Calculations on a neutral sodium vacancy defect (VNa) in tetragonal Al1 Mg2 Na1 S4 (space group #121) (periodic cell with 64 atoms) with BEEF-vdW yield a net magnetic moment of the simulation cell (spin only) of 0.996 μ_B and a max. atomic spin moment ms of 0.114 μ_B. With r2SCAN+D3(BJ)-ATM, we obtain for a substitutional thallium impurity at the cadmium site (TlCd) in rhombohedral Al2 Cd1 O6 Sn1 (space group #146) (1 of 7 replaced) (remark: doubtful: the moment doesn't fit the electron count, so bands are partly filled on this k-mesh) a net magnetic moment of the simulation cell (spin only) of 0.750 μ_B and a max. atomic spin moment ms of 0.185 μ_B. Calculations on a neutral indium vacancy defect (VIn) in trigonal Al2 In1 N4 Sc1 (space group #156) (periodic cell with 32 atoms) with DFT-r2SCAN yield a net magnetic moment of the simulation cell (spin only) of 3.001 μ_B. With DFT-PBEsol, we obtain for neutral antisite zinc on the germanium sublattice (ZnGe) in monoclinic Ge2 O7 Sn1 Zn1 (space group #5) (periodic cell with 33 atoms) a net magnetic moment of the simulation cell (spin only) of 2 μ_B and a max. atomic spin moment ms of 0.334 μ_B.